Simulation summary

compound	theory	remark	singlet TS enthalpy relative to isolated reactants (T = 298 K) [kJ mol⁻¹]
Ta(CH$_{3}$)$_{3}$Cl$_{2}$ + PH$_{3}$ → Ta(CH$_{3}$)$_{2}$(PH$_{2}$)Cl$_{2}$ + CH$_{4}$ (gas-phase protonolysis)	ωB97M-V//ωB97X-D3(BJ)	this method missed its lab check on activation energies	99.4
the gas-phase ligand exchange Mo((CH3)3CN)2(N(CH3)2)2 + SiH(CH3)3 → MoH((CH3)3CN)2(N(CH3)2) + Si(CH3)3(N(CH3)2)	ωB97M-V//ωB97X-D3(BJ)	not checked against measurements	59.9
HfCl$_{2}$I$_{2}$ + HI → HfClI$_{3}$ + HCl (gas-phase protonolysis)	r2SCAN-D4//ωB97X-D3(BJ)	the same calculation in ωB97M-V missed its lab check on activation energies	25.9